First-principles data

formula, case, theory, remark, vertical charge transition level above the VBM of amorphous InGaZnO₄ (charge -1 → -2) [eV], lattice relaxation energy following the vertical -1 → -2 transition [eV], configuration-coordinate difference ΔQ between the -1 and -2 charge states [amu^½ Å]
oxygen interstitial close to the amorphous HfO₂/amorphous InGaZnO₄ interface, "1.6 Å into the amorphous InGaZnO4 from interface 1, bonded to 1 In + 1 O + 1 Zn at charge 0, bonded to 1 Hf + 1 In + 1 Zn at charge -2", HSE06, one site in one model; a metastable level; includes a wider rearrangement of the stack; not converged with the cell's size; this method missed its lab check; includes rebonding, 3.37, 2.05, 20.6